Calculated properties

According to DD-r²SCAN, a barium-on-zirconium substitution in m-ZrO2 (net spin 1 μB at charge -1 and 0 μB at charge -2) (remark: one charge is never the lowest (negative U); the host also self-traps holes; from an extrapolated curve; such barriers missed their lab check, and real ones can be far lower) has a classical barrier to hole trapping by the defect in charge state -2, from configuration-coordinate curves of 0.11 eV.